DFT results

Crystal, Space group, Case, Method, Substitution energy [eV]
O7SbY3, #63, "Sc_Y (8-fold site), 1 of 12 replaced", PET-OMat-S (machine-learned potential), 1.1